L12 YbTl3: calculated and measured properties

Formation energy: calculated: SevenNet-l3i5 (machine-learned potential) -0.279 eV/atom; r2SCAN -0.286 eV/atom; r2SCAN+rVV10 -0.369 eV/atom | lab: -26.21 kcal/mol, or -0.2841 eV/atom (formation enthalpy, AuCu3 type, 298 K, DTA)